Calculations on Al on Pd's site paired with one Pd vacancy in PdAl (space group P213) with RPBE + transition-state theory with r2SCAN vibrations (remark: the same calculation in r2SCAN missed its lab check on diffusion in compounds) yield a base-10 logarithm of the defect diffusivity in cm²/s at 300 °C of -18.2.
With optB88-vdW//rev-vdW-DF2, we obtain for the elementary step CH3OH* + O* → CH3O* + OH* on Mo(110) (remark: the same calculation in rev-vdW-DF2 missed its lab check; a lower minimum lies just before the saddle) a reaction barrier referenced to the separately adsorbed reactants of 0.19 eV.
Calculations on an O atom (bonded to 1 In and 2 Ga; 3.81 Å from the defect) at an O vacancy holding one H (charge -1; as H on metal; the missing O was bonded to 3 In; nearest metals In at 1.7 Å, In at 2.1 Å, In at 2.3 Å, Ga at 3.0 Å and Zn at 3.1 Å) in amorphous In-Ga-Zn-O (In:Ga:Zn = 4:2:3) with LAK on r2SCAN geometries (remark: such values missed their lab check; a learned potential made the glass; it may ionize in a larger cell; metals trap two of the electrons, and in HSE06 such forms are almost never as stable as charge +1) yield an electric quadrupole coupling constant C_Q of the O-17 nucleus of 4.74 MHz.
With B2GP-PLYP-D3(BJ)//ωB97X-D3(BJ), we obtain for gaseous MoCp(CO)⁺ (triplet, cation of: carbonyl(cyclopentadienyl)molybdenum) (remark: the singlet is spin-contaminated, so the true gap is probably about twice this) a ΔE_elec(singlet − triplet) of 0.24 eV.
With PBEsol (partly with r2SCAN force constants) + T-matrix and Boltzmann transport, we obtain for a Cl_P center in zinc-blende boron phosphide (space group F-43m, no. 216) (q = +2, without phonon-carrier scattering) (remark: the same calculation in r2SCAN missed its lab check on dopants that give free carriers; from a small supercell, whose images affect the defect strongly) a defect concentration at which κ_latt(300 K) is 10% below its defect-free value of 1.9e+18 per cm³ and a defect concentration at which κ_latt(300 K) is 50% below its defect-free value of 3.9e+19 per cm³.
With transition-state theory on r2SCAN+rVV10, we obtain for the reaction O-H* + TiCl4 → O-TiCl3* + HCl on amorphous TiO2 with 4.1 OH per nm² (1.46 nm² cell, gas at 10 Pa) (remark: this method missed its lab check on sticking probabilities; a higher saddle may lie on the way; one patch of a glass that a learned potential made; the adsorbed molecule has a nearly broken bond) an Arrhenius activation energy for reaction from the adsorbed state (250 °C) of 0.35 eV, a base-10 logarithm of the Arrhenius A factor for reaction from the adsorbed precursor state in s⁻¹ at 250 °C of 13.1 and a common logarithm of the forward reaction rate coefficient (per second, from the adsorbed state) at 250 °C of 9.7.
With rev-vdW-DF2//r2SCAN+rVV10, we obtain for the reaction MoO2Cl2 → MoOCl2* + O* on clean NiAl(110) surface (0.92 nm² periodic slab model) (remark: not checked against measurements; other bonds change too) a ΔE, separated reactants → adsorbed products of -1.75 eV.
Calculations on cyclo[CH(O)CHCHCHCH]_ads → Cp_ads + O_ads on the (10-11) facet of Ru with RPBE//rev-vdW-DF2 (remark: not checked against measurements) yield an energy change of the surface reaction, each species adsorbed on its own of -1.20 eV.
Calculations on a Rh_i center in monoclinic hafnia (space group P2_1/c, no. 14) (N↑ − N↓ equivalent to 1 μB at q = +4 and 0 μB at q = +3) with DD-r2SCAN (remark: an unsure charge correction; such values missed their lab check) yield a free-to-bound emission linewidth at 0 K (electron capture in charge state +4) of 0.50 eV.
Calculations on PtI3 (space group C2/c) with rev-vdW-DF2 yield a maximum phonon frequency without LO-TO splitting of 179 cm^-1, an E_ZPE of 0.018 eV atom⁻¹ and a vibrational entropy S_vib(298 K), per mol f.u. of 193.7 J/(mol K).
With rev-vdW-DF2//PBE0-D3(BJ), we obtain for the gas-phase reaction Al(EtCp)Cl2 → Al(cyclo[C(CH2)CHCHCHCH])Cl2 + CH3 (remark: not checked against measurements) a reaction enthalpy at 298 K of 308.1 kJ mol⁻¹.
Calculations on a free-standing (0001) film of 4 cation layers cut from layered hexagonal (P63/mmc) GaN (hkl relative to a 3.3 Å × 3.3 Å × 4.7 Å cell, unpassivated) with HSE06 on r2SCAN+rVV10 geometries (remark: not checked against measurements; the k-mesh can miss a band edge) yield an ionisation potential referenced to the higher of the two faces' vacuum levels of 5.78 eV, an E_vac − E_VBM at the surface with the lower E_vac of 5.75 eV, an EEA on the high-vacuum-level side of the film of 2.81 eV, an electron affinity χ at the face with the lower vacuum level of 2.78 eV and a theoretical band-gap energy (counting any surface states) of 3.0 eV.
With RPBE-D3//r2SCAN+rVV10, we obtain for TaF5 on am-SiO2 with a surface OH concentration of 4.1×10¹⁴ cm⁻² (associative (non-dissociative) adsorption at 0.69 nm⁻²) (remark: the same calculation in r2SCAN+rVV10 missed its lab check; one small patch, and a learned potential made the glass; counts from the monomer, though the vapour can be largely dimers; the surface is metastable, as it has a lower form) an E_ads (negative for stable adsorption) of -0.99 eV.
Calculations on gaseous CrCp⁺ (cation of: (cyclopentadienyl)chromium) with ωB97M-V//ωB97X-D3(BJ) yield a GS spin multiplicity of 5.
With r2SCAN+rVV10, we obtain for the band of the antisymmetric N-H stretch of NH2 bonded to Si (the lower in wavenumber of 2 such; 2 modes per cell) on amorphous Si3N4 with surface NH2 (4.3 nm⁻²) and NH (4.3 nm⁻²) (slab model with a cell area of 1.2 nm²) (remark: such values missed their lab check in r2SCAN+rVV10; one small patch, and a learned potential made the glass) a ν̃_harm of the band's lowest-wavenumber component of 3559 cm^-1 and a highest harmonic frequency in the band of 3568 cm^-1.
Calculations on the second intermediate in the H3PO4-assisted hydrolysis of the Si–N bond of Si(NH2)2F-NH2 (silicon nitride cluster model) in aqueous solution (3 further explicit waters, etchant at 1 mol/L, associative path; at this point: adduct) with B3LYP-D4/C-PCM yield a d(Si–N) for the bond to the leaving group of 1.696 angstrom, a Si-O bond length (entering group) of 1.895 angstrom and an angle θ between the newly formed bond and the bond to the leaving group (LG) of 89 °.